## beta-silicon carbide, arsenic at an interstitial site (As_i), charge +5
PBEsol (partly with r²SCAN force constants) + T-matrix results
remark: not checked against measurements; the defect's scattering is probably a little low; a weak resonance can come from the cell's size
phonon frequency at the scattering resonance: 4.9 THz